DFT results

Formula & System & Method & Remark & Result \\
\hline
bare cubic TaN(100), distorted & HfCl4 adsorbed on a full inhibitor layer of 3-hexyne (bound by hexyne → C6H9* + ½ H2; 3.2 per nm²), 1.54 nm² cell & transition-state theory on r2SCAN+rVV10 & not checked against measurements; the ideal slab's distortion is peculiar to this cell; with estimated vibrations & Arrhenius activation energy of molecular desorption (250 °C) 0.39 eV; log10 of the prefactor of molecular desorption in s⁻¹ (250 °C) 16.5; log10 of the rate constant of molecular desorption in s⁻¹ (150 °C) 11.8; log10 of the rate constant of molecular desorption in s⁻¹ (250 °C) 12.7 \\
amorphous SiO$_{2}$ with 4.1×10¹⁴ OH/cm² & HfCl4 adsorbed on a full inhibitor layer of (dimethylamino)dimethyl(3,3,3-trifluoropropyl)silane (bound by SiMe2(C2H4CF3)(NMe2) + H* → SiC5H10F3* + C2H7N; 2.1 per nm²), less one molecule per cell,, surface cell area 1.45 nm² & transition-state theory on r2SCAN+rVV10 & not checked against measurements; one patch of a glass that a learned potential made; the slab has a lower form; with estimated vibrations & Arrhenius activation energy of molecular desorption (250 °C) 0.93 eV; log10 of the prefactor of molecular desorption in s⁻¹ (250 °C) 17.8; log10 of the rate constant of molecular desorption in s⁻¹ (150 °C) 6.7; log10 of the rate constant of molecular desorption in s⁻¹ (250 °C) 8.8; log10 of the rate constant of molecular desorption in s⁻¹ (350 °C) 10.3 \\
(110) face of molybdenum with a half monolayer of atomic oxygen adsorbed in threefold hollow positions (2×1 periodicity) & tetrakis(dimethylamido)hafnium adsorbed on a full inhibitor layer of aniline (bound by aniline → C6H6N* + ½ H2; 3.9 per nm²), less one molecule per cell,, surface cell area 1.82 nm² & transition-state theory on r2SCAN+rVV10 & not checked against measurements; with estimated vibrations & Arrhenius activation energy of molecular desorption (250 °C) 0.81 eV; log10 of the prefactor of molecular desorption in s⁻¹ (250 °C) 19.1; log10 of the rate constant of molecular desorption in s⁻¹ (150 °C) 9.4; log10 of the rate constant of molecular desorption in s⁻¹ (250 °C) 11.3; log10 of the rate constant of molecular desorption in s⁻¹ (350 °C) 12.5 \\
pristine (100) surface of TiN & bis(ethylcyclopentadienyl)ruthenium adsorbed on a full inhibitor layer of ethanethiol (bound by EtSH → C2H5S* + ½ H2; 5.0 per nm²), less one molecule per cell,, surface cell area 1.78 nm² & transition-state theory on r2SCAN+rVV10 & not checked against measurements; with estimated vibrations & Arrhenius activation energy of molecular desorption (250 °C) 0.86 eV; log10 of the prefactor of molecular desorption in s⁻¹ (250 °C) 18.2; log10 of the rate constant of molecular desorption in s⁻¹ (150 °C) 8.0; log10 of the rate constant of molecular desorption in s⁻¹ (250 °C) 10.0; log10 of the rate constant of molecular desorption in s⁻¹ (350 °C) 11.3 \\
bare TiC(100) & tetrakis(dimethylamido)hafnium adsorbed on a full inhibitor layer of butanethiol (bound by BuSH → C4H9S* + H*; 2.5 per nm²), less one molecule per cell,, 1.21 nm² cell & transition-state theory on optB88-vdW//r2SCAN+rVV10 & not checked against measurements; crowded by its periodic images; with estimated vibrations & Arrhenius activation energy of molecular desorption (250 °C) 2.05 eV; log10 of the rate constant of molecular desorption in s⁻¹ (150 °C) -2.0; log10 of the rate constant of molecular desorption in s⁻¹ (250 °C) 2.7; log10 of the rate constant of molecular desorption in s⁻¹ (350 °C) 5.9 \\
hydroxylated hexagonal La$_{2}$O$_{3}$(0001) slab with a surface OH concentration of 10.0 nm⁻² & MoO2Cl2 adsorbed, surface cell area 1.20 nm² & transition-state theory on rev-vdW-DF2//r2SCAN+rVV10 & not checked against measurements; includes a surface proton's move; the slab has a lower form; the surface has many forms, and lower ones may exist & Arrhenius activation energy of molecular desorption (250 °C) 2.66 eV; log10 of the rate constant of molecular desorption in s⁻¹ (150 °C) -12.8; log10 of the rate constant of molecular desorption in s⁻¹ (250 °C) -6.8; log10 of the rate constant of molecular desorption in s⁻¹ (350 °C) -2.6; log10 of the rate constant of molecular desorption in s⁻¹ (450 °C) 0.3 \\
2×1 reconstruction of Si(100) with one NH$_{2}$ and one H coadsorbed on each dimer and NH$_{2}$ at the same end of every dimer in a row & MoCl5 adsorbed on a full inhibitor layer of butanethiol (bound by BuSH + NH2* → C4H9S* + NH3; 3.4 per nm²), less one molecule per cell,, surface cell area 1.18 nm² & transition-state theory on r2SCAN+rVV10 & not checked against measurements; with estimated vibrations & Arrhenius activation energy of molecular desorption (400 °C) 1.05 eV; log10 of the prefactor of molecular desorption in s⁻¹ (400 °C) 17.7; log10 of the rate constant of molecular desorption in s⁻¹ (250 °C) 7.6; log10 of the rate constant of molecular desorption in s⁻¹ (400 °C) 9.9; log10 of the rate constant of molecular desorption in s⁻¹ (550 °C) 11.3 \\
hydroxylated monoclinic HfO$_{2}$($\bar{1}$11) surface with 2.3 terminal and 2.3 bridging OH groups per nm² & MoO2Cl2 adsorbed on a full inhibitor layer of butanethiol (bound by BuSH + OH* → C4H9S* + H2O; 3.8 per nm²), surface cell area 1.31 nm² & transition-state theory on rev-vdW-DF2//r2SCAN+rVV10 & not checked against measurements; with estimated vibrations & Arrhenius activation energy of molecular desorption (400 °C) 0.75 eV; log10 of the rate constant of molecular desorption in s⁻¹ (250 °C) 9.8; log10 of the rate constant of molecular desorption in s⁻¹ (400 °C) 11.4; log10 of the rate constant of molecular desorption in s⁻¹ (550 °C) 12.4 \\
amorphous MoO$_{3}$ with an OH density of 4.1 nm⁻², as a model of native Mo oxide & bis(ethylcyclopentadienyl)ruthenium adsorbed on a full inhibitor layer of bis(dimethylamino)dimethylsilane (bound by SiMe2(NMe2)2 + H* → SiC4H12N* + C2H7N; 2.0 per nm²), less one molecule per cell,, surface cell area 1.46 nm² & transition-state theory on r2SCAN+rVV10 & not checked against measurements; one patch of a glass that a learned potential made; the adsorbed precursor is ionized, so this holds only at about one per cell; with estimated vibrations & Arrhenius activation energy of molecular desorption (250 °C) 0.91 eV; log10 of the prefactor of molecular desorption in s⁻¹ (250 °C) 18.2; log10 of the rate constant of molecular desorption in s⁻¹ (150 °C) 7.4; log10 of the rate constant of molecular desorption in s⁻¹ (250 °C) 9.5; log10 of the rate constant of molecular desorption in s⁻¹ (350 °C) 10.9 \\
uncovered t-W$_{2}$N(001), β-Mo$_{2}$N prototype & HfCl4 adsorbed, surface cell area 1.46 nm² & transition-state theory on optB88-vdW//r2SCAN+rVV10 & not checked against measurements; its electronic state is in doubt; the slab has a lower form & Arrhenius activation energy of molecular desorption (250 °C) 3.85 eV; log10 of the rate constant of molecular desorption in s⁻¹ (150 °C) -27.2; log10 of the rate constant of molecular desorption in s⁻¹ (250 °C) -18.4; log10 of the rate constant of molecular desorption in s⁻¹ (350 °C) -12.5; log10 of the rate constant of molecular desorption in s⁻¹ (450 °C) -8.2 \\
(110) face of tungsten with a half monolayer of atomic oxygen adsorbed in threefold hollow positions (2×1 periodicity) & MoO2Cl2 adsorbed on a full inhibitor layer of (dimethylamino)trimethylsilane (bound by SiMe3(NMe2) → SiC3H9* + C2H6N*; 1.2 per nm²), less one molecule per cell,, surface cell area 1.70 nm² & transition-state theory on optB88-vdW//r2SCAN+rVV10 & not checked against measurements; with estimated vibrations & Arrhenius activation energy of molecular desorption (400 °C) 1.88 eV; log10 of the rate constant of molecular desorption in s⁻¹ (250 °C) 0.1; log10 of the rate constant of molecular desorption in s⁻¹ (400 °C) 4.2; log10 of the rate constant of molecular desorption in s⁻¹ (550 °C) 6.7 \\
Si$_{0.5}$Ge$_{0.5}$(100)-2×1 surface with one hydrogen atom bonded to each end of every dimer & MoCl5 adsorbed, surface cell area 1.22 nm² & transition-state theory on r2SCAN+rVV10 & not checked against measurements; one random arrangement of the alloy & Arrhenius activation energy of molecular desorption (250 °C) 0.73 eV; log10 of the prefactor of molecular desorption in s⁻¹ (250 °C) 16.6; log10 of the rate constant of molecular desorption in s⁻¹ (150 °C) 7.9; log10 of the rate constant of molecular desorption in s⁻¹ (250 °C) 9.6; log10 of the rate constant of molecular desorption in s⁻¹ (350 °C) 10.7; log10 of the rate constant of molecular desorption in s⁻¹ (450 °C) 11.5 \\
bare β-Mo2N(001) & (dimethylamino)trimethylsilane adsorbed, surface cell area 1.44 nm² & transition-state theory on optB88-vdW//r2SCAN+rVV10 & not checked against measurements; its electronic state is in doubt; r2SCAN+rVV10's magnetism here may be an artefact; the slab has a lower form & Arrhenius activation energy of molecular desorption (250 °C) 1.36 eV; log10 of the rate constant of molecular desorption in s⁻¹ (150 °C) 3.4; log10 of the rate constant of molecular desorption in s⁻¹ (250 °C) 6.6; log10 of the rate constant of molecular desorption in s⁻¹ (350 °C) 8.7; log10 of the rate constant of molecular desorption in s⁻¹ (450 °C) 10.1 \\
amorphous Si$_{3}$N$_{4}$, surface groups: 4.3 NH$_{2}$/nm² + 4.3 NH/nm² & Mo(C6H6)2 adsorbed on a full inhibitor layer of acetylacetone (enol) (bound by Hacac + NH2* → C5H7O2* + NH3; 3.4 per nm²), surface cell area 1.16 nm² & transition-state theory on rev-vdW-DF2//r2SCAN+rVV10 & not checked against measurements; a structure isn't fully relaxed; one patch of a glass that a learned potential made; the slab has a lower form; with estimated vibrations & Arrhenius activation energy of molecular desorption (250 °C) 0.43 eV; log10 of the rate constant of molecular desorption in s⁻¹ (150 °C) 11.3; log10 of the rate constant of molecular desorption in s⁻¹ (250 °C) 12.3; log10 of the rate constant of molecular desorption in s⁻¹ (350 °C) 12.9 \\
amorphous Ta$_{2}$O$_{5}$ surface with 4.7 OH per nm², after Mo(C$_{6}$H$_{6}$)$_{2}$ adsorption via H transfer from O-H* to a C$_{6}$H$_{6}$ ligand, giving O-Mo(C$_{6}$H$_{6}$)(C$_{6}$H$_{6}$·H)* & H2 adsorbed, surface cell area 1.27 nm² & transition-state theory on HSE06-D3(BJ)//r2SCAN+rVV10 & not checked against measurements; one patch of a glass that a learned potential made; the slab has a lower form & Arrhenius activation energy of molecular desorption (250 °C) 0.00 eV; log10 of the rate constant of molecular desorption in s⁻¹ (150 °C) 12.5; log10 of the rate constant of molecular desorption in s⁻¹ (250 °C) 12.5; log10 of the rate constant of molecular desorption in s⁻¹ (350 °C) 12.5; log10 of the rate constant of molecular desorption in s⁻¹ (450 °C) 12.5 \\
clean (111) surface of copper & bis(ethylcyclopentadienyl)ruthenium adsorbed on a full inhibitor layer of thiophene (bound by thiophene → C4H3S* + ½ H2; 4.7 per nm²), surface cell area 1.48 nm² & transition-state theory on optB88-vdW//r2SCAN+rVV10 & not checked against measurements; with estimated vibrations & Arrhenius activation energy of molecular desorption (250 °C) 0.80 eV; log10 of the rate constant of molecular desorption in s⁻¹ (150 °C) 8.7; log10 of the rate constant of molecular desorption in s⁻¹ (250 °C) 10.5; log10 of the rate constant of molecular desorption in s⁻¹ (350 °C) 11.7 \\
hydroxylated monoclinic ZrO2(-111), with 4.5 bridging OH per nm² & (benzene)(1,3-cyclohexadiene)ruthenium adsorbed, 1.33 nm² cell & transition-state theory on HSE06-D3(BJ)//r2SCAN+rVV10 & not checked against measurements & Arrhenius activation energy of molecular desorption (250 °C) 1.08 eV; log10 of the rate constant of molecular desorption in s⁻¹ (150 °C) 5.2; log10 of the rate constant of molecular desorption in s⁻¹ (250 °C) 7.7; log10 of the rate constant of molecular desorption in s⁻¹ (350 °C) 9.3; log10 of the rate constant of molecular desorption in s⁻¹ (450 °C) 10.5 \\
hydroxylated rutile SnO$_{2}$(110) (4.7 terminal and 4.7 bridging OH per nm²) & tetrakis(dimethylamido)hafnium adsorbed on a full inhibitor layer of (dimethylamino)trimethylsilane (bound by SiMe3(NMe2) + H* → SiC3H9* + C2H7N; 2.3 per nm²), less one molecule per cell,, surface cell area 1.29 nm² & transition-state theory on r2SCAN+rVV10 & not checked against measurements; sensitive to the slab's thickness; with estimated vibrations & Arrhenius activation energy of molecular desorption (250 °C) 0.98 eV; log10 of the prefactor of molecular desorption in s⁻¹ (250 °C) 19.1; log10 of the rate constant of molecular desorption in s⁻¹ (150 °C) 7.4; log10 of the rate constant of molecular desorption in s⁻¹ (250 °C) 9.6; log10 of the rate constant of molecular desorption in s⁻¹ (350 °C) 11.1 \\
clean (111) surface of platinum & tetrakis(dimethylamido)hafnium adsorbed on a full inhibitor layer of acetic acid (bound by AcOH → C2H3O2* + ½ H2; 7.2 per nm²), less one molecule per cell,, surface cell area 1.67 nm² & transition-state theory on optB88-vdW//r2SCAN+rVV10 & not checked against measurements; the inhibitors move aside, over an unknown barrier; with estimated vibrations & Arrhenius activation energy of molecular desorption (250 °C) 1.55 eV; log10 of the rate constant of molecular desorption in s⁻¹ (150 °C) 4.4; log10 of the rate constant of molecular desorption in s⁻¹ (250 °C) 8.0; log10 of the rate constant of molecular desorption in s⁻¹ (350 °C) 10.4 \\
clean (0001) surface of ruthenium & Co(CO)3(NO) adsorbed on a full inhibitor layer of (dimethylamino)trimethylsilane (bound by SiMe3(NMe2) → SiC5H14N* + ½ H2; 1.9 per nm²), less one molecule per cell,, surface cell area 1.57 nm² & transition-state theory on rev-vdW-DF2//r2SCAN+rVV10 & not checked against measurements; with estimated vibrations & Arrhenius activation energy of molecular desorption (250 °C) 3.30 eV; log10 of the rate constant of molecular desorption in s⁻¹ (150 °C) -19.7; log10 of the rate constant of molecular desorption in s⁻¹ (250 °C) -12.2; log10 of the rate constant of molecular desorption in s⁻¹ (350 °C) -7.1 \\
amorphous TiO$_{2}$ at 4.1 OH·nm⁻² bearing the O-Mo(PhEt)(PhEt·H)* species left when Mo(PhEt)2 reacts with O-H* and the H goes onto one ethylbenzene ring & H2 adsorbed, surface cell area 1.46 nm² & transition-state theory on HSE06-D3(BJ)//r2SCAN+rVV10 & not checked against measurements; one patch of a glass that a learned potential made; the precursor's own reaction is doubtful & Arrhenius activation energy of molecular desorption (250 °C) 0.03 eV; log10 of the rate constant of molecular desorption in s⁻¹ (150 °C) 11.9; log10 of the rate constant of molecular desorption in s⁻¹ (250 °C) 12.0; log10 of the rate constant of molecular desorption in s⁻¹ (350 °C) 12.0; log10 of the rate constant of molecular desorption in s⁻¹ (450 °C) 12.0 \\
disordered RuO2 layer on Ru(0001), with 3.8 OH per nm² (a model of ruthenium's native oxide) & tetrakis(dimethylamido)hafnium adsorbed on a full inhibitor layer of acetylacetone (enol) (bound by Hacac + OH* → C5H7O2* + H2O; 2.5 per nm²), 1.57 nm² cell & transition-state theory on r2SCAN+rVV10 & not checked against measurements; its electronic state is in doubt; one patch of a glass that a learned potential made; with estimated vibrations & Arrhenius activation energy of molecular desorption (250 °C) 1.42 eV; log10 of the prefactor of molecular desorption in s⁻¹ (250 °C) 22.2; log10 of the rate constant of molecular desorption in s⁻¹ (150 °C) 5.3; log10 of the rate constant of molecular desorption in s⁻¹ (250 °C) 8.5; log10 of the rate constant of molecular desorption in s⁻¹ (350 °C) 10.7 \\
amorphous WO3 with 4.1 OH per nm² (a model of tungsten's native oxide) & MoO2Cl2 adsorbed on a full inhibitor layer of 3-hexyne (bound by hexyne + H* → C6H11*; 2.7 per nm²), less one molecule per cell,, 1.46 nm² cell & transition-state theory on optB88-vdW//r2SCAN+rVV10 & not checked against measurements; one patch of a glass that a learned potential made; with estimated vibrations & Arrhenius activation energy of molecular desorption (400 °C) 0.57 eV; log10 of the rate constant of molecular desorption in s⁻¹ (250 °C) 10.9; log10 of the rate constant of molecular desorption in s⁻¹ (400 °C) 12.2; log10 of the rate constant of molecular desorption in s⁻¹ (550 °C) 12.9 \\
bare amorphous Al2O3 & bis(ethylcyclopentadienyl)ruthenium adsorbed on a full inhibitor layer of aniline (bound by aniline → C6H6N* + H*; 2.7 per nm²), less one molecule per cell,, 1.11 nm² cell & transition-state theory on ωB97M-V//r2SCAN+rVV10 & not checked against measurements; crowded by its periodic images; one patch of a glass that a learned potential made; with estimated vibrations & Arrhenius activation energy of molecular desorption (250 °C) 1.42 eV; log10 of the rate constant of molecular desorption in s⁻¹ (150 °C) 1.3; log10 of the rate constant of molecular desorption in s⁻¹ (250 °C) 4.6; log10 of the rate constant of molecular desorption in s⁻¹ (350 °C) 6.7 \\